According to r2SCAN+rVV10, with independent particles, Sc2SbS [No. 62] has a k (film, λ = 248 nm) of 1.74 and an optical constant n of the film at a wavelength of 248 nm of 2.24.
At the r2SCAN with the gap of HSE06, with independent particles level, Gd(CN2)Cl [P21/m] shows a k (film, λ = 248 nm) of 0.09 and an optical constant n of the film at a wavelength of 248 nm of 2.47.
At the r2SCAN+rVV10, with independent particles level, MgRhBi [No. 63] shows a k (film, λ = 248 nm) of 2.65 and an optical constant n of the film at a wavelength of 248 nm of 1.83.
At the r2SCAN, with independent particles level, Ca3BiO6 [No. 148] shows a k (film, λ = 248 nm) of 0.15 and an optical constant n of the film at a wavelength of 248 nm of 1.65.
At the r2SCAN, with independent particles level, MgAg2Sn [Fm-3m] shows a k (film, λ = 248 nm) of 2.06 and an optical constant n of the film at a wavelength of 248 nm of 0.48.
According to r2SCAN+rVV10, with independent particles, KHgAs [No. 194] has a k (film, λ = 248 nm) of 1.64 and an optical constant n of the film at a wavelength of 248 nm of 1.43.
According to r2SCAN with the gap of HSE06, with independent particles, nickel tantalate (NiTa2O6) [No. 136] has a k (film, λ = 248 nm) of 0.29 and an optical constant n of the film at a wavelength of 248 nm of 2.80.
According to r2SCAN with the gap of HSE06, with independent particles, Sr4Fe4O11 [No. 65] has a k (film, λ = 248 nm) of 1.80 and an optical constant n of the film at a wavelength of 248 nm of 1.51.